## V₂BaSb₂ [P2₁/m, no. 11]
r2SCAN results
formation enthalpy: -0.60 eV per atom

## PbCo [P4/nmm, no. 129]
r2SCAN results
formation enthalpy: 0.03 eV per atom